formula; case; functional; remark; Fermi-contact hyperfine coupling a for silicon-29 [MHz]; b(²⁹Si) (A∥ = a + 2b) [MHz]
diamond cubic Si; nearest-neighbor In_Si–Cᵢ pair, charge 0, spin 1/2, about Cs symmetry, nucleus: Si with 4 Si at 2.33 to 2.36 Å, 3.41 Å from the atom with the most spin, mean of 2 alike; r²SCAN on HSE06 geometries; "sensitive to the k-mesh; the isotropic part lacks core polarization"; -29.7; -5.57